Calculated properties

RPBE//rev-vdW-DF2 gives the molybdenum film growth reaction Mo(PF3)6(g) + 6 N2O(g) → Mo(s) + 6 POF3(g) + 6 N2(g) (remark: this method missed its lab check, putting depositions too far uphill) an electronic energy of reaction of -15.96 eV, a free energy of reaction, ΔG_r, at 200 °C and a partial pressure of 1 bar for each gas of -19.84 eV, a free energy of reaction, ΔG_r, at 300 °C and a partial pressure of 1 bar for each gas of -20.56 eV and a free energy of reaction, ΔG_r, at 400 °C and a partial pressure of 1 bar for each gas of -21.28 eV. r2SCAN+rVV10//rev-vdW-DF2 gives the reaction Ru(C2H5)Cp(CO)2(g) + 7 O2(g) → Ru(s) + 7 CO2(g) + 2 CO(g) + 5 H2(g) (remark: this method missed its lab check, putting depositions too far uphill) an electronic energy of reaction of -24.90 eV, a free energy of reaction, ΔG_r, at 200 °C and a partial pressure of 1 bar for each gas of -29.11 eV, a free energy of reaction, ΔG_r, at 300 °C and a partial pressure of 1 bar for each gas of -29.82 eV and a free energy of reaction, ΔG_r, at 400 °C and a partial pressure of 1 bar for each gas of -30.54 eV.